an O vacancy near the interface of HfO2/SiO2 on Si(110), 0.9 Å into the amorphous HfO2 from interface 2, the first interface of SiO2 with HfO2, at a site bonded to 3 Hf; DFT-r2SCAN (remark: one site in one model; a lower structure may be missing; the same calculation in HSE06 missed its lab check); spacing of the (q/q−1) and (q+1/q) charge transition levels, U_eff = ε(q/q−1) − ε(q+1/q), at q = +1: -0.05 eV
peroxide defect formed by hole self-trapping (charge state +2) in amorphous In-Ga-Zn-O (In:Ga:Zn = 4:2:3), on atoms at most a few Å from an O site at the VB maximum, starting bond distances to Zn/Zn/In = 1.93/2.02/2.06 Å; HISS (remark: a learned potential made the glass; not checked against measurements, and a related check on crystals missed; a single hole may be bound too weakly; one site in one model); correlation energy U including structural relaxation: -0.41 eV